WPt3 (space group Pm-3n)
functional: EAM (force field)
V/N: 16.3 Å^3/atom

CuGd₂O₄ (space group I4/mmm, No. 139)
functional: DFT-r2SCAN
magnetic moment: 2.01 μ_B/atom

PdFeSe₄ (space group P2₁/c, No. 14)
functional: DFT-r2SCAN
V/N: 17.9 Å^3/atom

SnCa₂GeO₆ (space group I4/m, No. 87)
functional: DFT-r2SCAN
electron effective mass m*: 0.34 m0